Calculated properties

Crystal, Symmetry, System, Functional, Result
tetragonal TiMoHfO9, P4mm, -, r2SCAN meta-GGA, electronic density of states near the Fermi level (within about 0.4 eV) 0.381 states/eV per atom; spin polarization near the Fermi level -90.68 %; highest spin magnetic moment among all atomic sites 0.841 μ_B
SbTeSe4, C2/m, R-3m order, rev-vdW-DF2, electronic density of states near the Fermi level (within about 0.4 eV) 0.343 states/eV per atom; energy relative to the ordered C2/c structure 0.353 meV/atom
tetragonal Ca3Fe2O5Br2, I4/mmm, ε_biax = -4.5% in the (001) plane, OFR2, electronic density of states near the Fermi level (within about 0.4 eV) 0.365 states/eV per atom; spin polarization near the Fermi level -41.87 %; highest spin magnetic moment among all atomic sites 2.919 μ_B
monoclinic Au8Zn2Tl, C2/m, -, HSE06 hybrid DFT, electronic density of states near the Fermi level (within about 0.4 eV) 0.229 states/eV per atom
Hf7P3, P63mc, -, HSEsol, electronic density of states near the Fermi level (within about 0.4 eV) 0.607 states/eV per atom
Hf3Zr2MnGaSb2, Amm2, no spin, TPSS, electronic density of states near the Fermi level (within about 0.4 eV) 0.922 states/eV per atom
trigonal Sn5Si10C, P3m1, -, HSE06 hybrid DFT, electronic density of states near the Fermi level (within about 0.4 eV) 0.108 states/eV per atom
trigonal Hf3Ta2NbN6, P3m1, -, TM, electronic density of states near the Fermi level (within about 0.4 eV) 0.286 states/eV per atom